formula & symmetry & system & functional & result \\
\hline
CsRbKP & F$\bar{4}$3m & - & PBEsol+D3 & conduction-band effective mass 0.17 m_0 \\
Ga$_{3}$PSb$_{2}$ & P3m1 & - & DFT-PBEsol & volume per atom 25.6 A^3/atom \\
Nb$_{6}$Mo$_{2}$WPt$_{3}$ & Immm & - & DFT-HSE06 & ΔH$_{f}$ -0.25 eV/atom \\
ScSb$_{3}$Se$_{4}$S$_{2}$ & Pm & - & r2SCAN-L & conduction-band effective mass 0.35 m_0 \\
CaZnPb & P6$_{3}$mc & under an applied pressure of 0.5 GPa & DFT-r2SCAN & softest optical mode frequency at q = 0 (negative if unstable) 68.47 1/cm \\
TaMoRhPt & Pmmm & - & MN12-SX & density of states within about 0.2 eV of the Fermi energy 0.313 states/eV per atom; average Fermi velocity 9.233 10⁵ m/s \\
Rh3PtAl4 & Pmmm & at 3 GPa & BEEF-vdW & volume per atom 13.7 A^3/atom \\
RbGaTe2 & I4/mcm & - & DFT-r2SCAN & volume per atom 34.8 A^3/atom \\